Simulation summary

Ga5N3Se3 (Pmm2, #25) by LDA => density of states within about 0.4 eV of the Fermi level 0.069 states/eV per atom
CsMnVF6 (P312) by r2SCAN => density 3.485 g/cm³, mean distance to the nearest neighbour 2.087 Å, lattice constant a 5.516 Å, lattice constant c 6.379 Å, mean distance from the Cs site to its 6 nearest neighbours 2.983 Å